First-principles data

When the reaction O-H* + AsCl3 → O-AsCl2* + HCl (first ligand exchange) on α-cristobalite SiO₂(101) with a single-silanol density of 4.9 nm⁻² (1.63 nm² supercell) is calculated with RPBE//r2SCAN+rVV10 (remark: not checked against measurements), the adsorption energy before reaction (negative if bound) is 0.14 eV, the reaction energy (from the separated reactants to the separated products) is 0.45 eV, the reaction energy (from the separated reactants to the separated products, at the best site found) is 0.39 eV, the reaction energy (from the separated reactants to the adsorbed products, before desorption) is 0.63 eV and the desorption energy of the gaseous product is -0.18 eV.
When the etch step (*Si)SiCl3 + Cl(g) → *Si• + SiCl4(g) (Cl• breaking the last Si-Si back bond; once the site has reacted with 2 HCl) on H-terminated Si(100)-(2×1), one H per dimer atom (1.18 nm² surface cell) is calculated with r2SCAN+rVV10 (remark: not checked against measurements; without the halogen atom's spin-orbit coupling), the adsorption energy before reaction (negative if bound) is -0.32 eV.
When the reaction N-H* + HfBr4 → N-HfBr3* + HBr (first ligand exchange) on β-Si₃N₄(0001) terminated with 6.0 NH₂ and 6.0 NH groups per nm² (1.50 nm² surface cell) is calculated with ωB97M-V//r2SCAN+rVV10 (remark: not checked against measurements), the adsorption energy before reaction (negative if bound) is -1.34 eV.
We ran rev-vdW-DF2//r2SCAN+rVV10 on the etch step (*Ge)GeI3 + H(g) → *Ge• + GeHI3(g) (H• breaking the last Ge-Ge back bond) on Ge(111), with one H on each top Ge atom (1.25 nm² cell) (remark: not checked against measurements) and found that its adsorption energy before reaction (negative if bound) is -0.09 eV.